r²SCAN+rVV10 gives a neutral In atom on Ga's site in clean GaAs(001)-c(4×4)β, strained by −3.0% in its plane (1.20 nm² slab cell) (remark: this method missed its lab check) a subsurface segregation energy from the ninth to the third atomic plane (negative if favourable) of -0.25 eV, a layer-9-to-layer-5 segregation energy, counting atomic layers (negative means favourable) of -0.05 eV and a ΔE(9→7) for segregation between atomic layers (negative if favourable) of -0.04 eV.

hybrid DFT (HSE06) gives a Mn atom occupying an In lattice site in c-diindium trioxide (In site type: 6 × O at mean 2.18 Å, spin polarization 3 μB at q = +1 and 4 μB at q = 0, metastable minimum used for q = 0) a (1+/0) CTL above the VBM of 1.90 eV and a (1+/0) CTL below the CBM of 0.70 eV.

LAK with a full core hole on r²SCAN geometries gives an O atom (of a hydroxyl; neighbours Ga at 1.88 Å (which has 4 O), Ga at 1.89 Å (5 O); H at 1.043 Å; 1.04 Å from the defect) at interstitial H (charge +1; as a hydroxyl; nearest metals Ga at 2.3 Å, Ga at 2.6 Å, Ga at 2.8 Å, Ga at 2.8 Å and Ga at 2.8 Å) in In-Ga-O in the amorphous phase (In:Ga at. ratio 1:5) (remark: such values missed their lab check; a learned potential made the glass) an O K-edge absorption onset shift relative to the same atom without the defect of 2.08 eV and a defect-induced shift of the same atom's O K-edge absorption centroid of 1.17 eV.

LAK on r²SCAN geometries gives an O atom (bonded to 1 In, 1 Ga and 2 Zn at 1.93 to 2.13 Å) in amorphous In-Ga-Zn oxide (In:Ga:Zn = 2:1:3) (defect-free, quenched sample 3) (remark: such values missed their lab check; a learned potential made the glass) a nuclear quadrupole coupling constant C_Q of ¹⁷O of 1.85 MHz.

hybrid DFT (HSE06) gives a Ga vacancy near the interface of SiO2 on the polar faces of GaN (1.2 Å into the GaN from interface 2, the N face, (000-1), of GaN against SiO2, at a site bonded to 4 N) (remark: one site in one model; shallow levels aren't counted; the defect moves or rebonds away from this site; includes a wider rearrangement of the stack) a stable charge state at the VBM of GaN of 3 e and a q (E_F at GaN CBM) of -3 e.

transition-state theory on r²SCAN+rVV10 predicts that one Cl atom on free-standing monolayer 1H-WSe2 with two Se vacancies, one in each face and as close as they can be (remark: not checked against measurements; bonds of the sheet break open; rough, by a factor of ten or more; no tunnelling) has a log₁₀ of the rate in s⁻¹ of crossing the membrane's permeation barrier from the landing site (T = 25 °C) of -41.7, a log10 k₀ (s⁻¹) for barrier crossing through the sheet from the landing site at 25 °C of 12.6, a log₁₀ of the rate in s⁻¹ of crossing the membrane's permeation barrier from the landing site (T = 400 °C) of -11.4 and a log10 k₀ (s⁻¹) for barrier crossing through the sheet from the landing site at 400 °C of 12.6.

ωB97M-V/C-PCM//B3LYP-D4 gives Si-C bond oxidation of SiF3-CH2SiH3 (cluster model for SiC or SiCO) by aqueous H2O2/F⁻ (nonconcerted oxidation, 3 additional explicit H₂O, 1 M preformed etchant complex) (remark: this method missed its lab check; probably too high, as this functional overestimates saddles with a long O-O bond) a Gibbs energy of the third transition state relative to the separated reactants (C-O forms, Si-C breaks and O-O breaks, 25 °C) of 94.0 kJ/mol.

PBEsol on HSE06 geometries gives the Co interstitial in germanium (at the measured lattice, charge +1, spin 1, about Td symmetry, nucleus: Ge with 4 Ge at 2.45 to 2.49 Å and 1 Co at 2.85 Å, 2.85 Å from the atom with the most spin, mean of 6 alike) a spin-up minus spin-down electron count in the atom's Voronoi cell of 0.002 electrons.

PBEsol on HSE06 geometries gives a defect pair of substitutional Sn and substitutional Se in elemental silicon (q = +1, S = 1/2, approximately C_3v symmetry) (remark: probably depends on the cell's size) a total selenium spin population of 0.04 electrons, a total silicon spin population of 0.91 electrons and a total tin spin population of 0.05 electrons.

ωB97X-D3(BJ) gives the transition state of the gas-phase protolysis Cu(dmap)2 + (CH3)2NNH2 → Cu(CH3N(CH3)NH)(dmap) + Hdmap (doublet path; Hdmap: 1-dimethylamino-2-propanol, dmap: 1-dimethylamino-2-propoxide) a magnitude of ν_imag of 862 cm^-1, a sum of Hirshfeld charges on the atoms of the first reactant of 0.05 e and a N_α − N_β on the first reactant fragment of 0.95.

PBEsol ΔSCF on r²SCAN+rVV10 geometries gives a surface Ga atom (bonded to 3 As, and to N of the adsorbate; 0.4 Å below the adsorbate-free surface's top heavy atom) beside intact adsorbed NH3 on bare GaAs(110) (coverage 0.74 per nm²) (remark: its lab check passed, but had no case like this; its calibration, in a metal, may not carry over) a Ga 2p3/2 binding energy (referenced to the vacuum level of the adsorbate-free surface, calibrated to one measured line) of 1121.74 eV.

DFT (r2SCAN) gives an O atom (bonded to 4 In; 2.92 Å from the defect) at an O vacancy holding two H (charge +2; as one H on metal and a hydroxyl; the missing O was bonded to 2 In and 2 Ga; nearest metals Ga at 1.8 Å, Ga at 1.9 Å, In at 2.7 Å, In at 3.2 Å and Ga at 3.5 Å) in In-Ga-O in the amorphous phase (In:Ga at. ratio 2:1) (remark: such values missed their lab check; a learned potential made the glass; includes a lasting rearrangement of the glass) a nuclear quadrupole coupling constant C_Q of ¹⁷O of 4.40 MHz and an electric-field-gradient (EFG) asymmetry η of 0.23.

ωB97M-V//ωB97X-D3(BJ) predicts that the gas-phase oxidative addition Ru(cod)(CO)2 + SiH2Cl2 → RuH(SiHCl2)(cod)(CO)2 (cod: 1,5-cyclooctadiene) (remark: this method missed its lab check on transition metals' reaction enthalpies) has an enthalpy of reaction at 298 K of -170.9 kJ/mol, a ΔG of reaction at 100 °C and 1 bar of -99.7 kJ/mol, a ΔG of reaction at 200 °C and 1 bar of -80.1 kJ/mol, a ΔG of reaction at 300 °C and 1 bar of -60.6 kJ/mol and a ΔG of reaction at 400 °C and 1 bar of -41.1 kJ/mol.

DFT (PBEsol) predicts that the Sb-for-Si substitution at the coincidence interface of N-terminated wurtzite AlN(000-1) on tetragonal MoSi2(110) (area per solute 0.71 nm², supercell with 4:9 surface cells, rotation angle 0.1°, in-plane strains in AlN of -2.8% and -3.1%) (remark: the same calculation in r2SCAN missed its lab check; an idealized interface, with no sites tried inside the AlN; may depend strongly on the coverage; the conductor would break within itself first; the fracture surfaces are metastable; includes a transfer of charge that parted faces wouldn't have) has a change in ideal work of separation per segregant atom, Rice-Wang thermodynamic model, segregant on the AlN fracture surface (negative if embrittling) of -4.69 eV.

PBEsol ΔSCF on r²SCAN+rVV10 geometries predicts that an N atom (bonded to 2 C and Zr; one of 3 alike) of intact adsorbed Zr(NMe2)4 on amorphous Al2O3 with 7.2 OH per nm² (coverage 0.45 per nm²) (remark: not checked against measurements; one small patch, and a learned potential made the glass; the surface is metastable, as it has a lower form; at best metastable, as a reacted form is lower) has a N 1s core-level shift relative to N bonded to 2 C and Zr in gas-phase Zr(NMe2)4 of 0.07 eV.

LDA on r²SCAN+rVV10 geometries gives a freestanding Hf0.5Zr0.5O2 membrane with (111) faces and 6 cation layers, derived from the polar oIII polymorph (Pca2_1) (polar axis c, Hf and Zr in alternate planes, 1×2 cell, with 2 × (OH⁻ added on the positive face and H⁺ added on the negative face), doped with 1 Si for Hf per 91 Å² cell, dopants in the middle layers) (remark: not checked against measurements; sensitive to the arrangement of H; its sign can depend on which middle layer the dopants took) a doping-induced change in the vacuum level difference (positive polar surface minus negative polar surface) of 0.01 eV.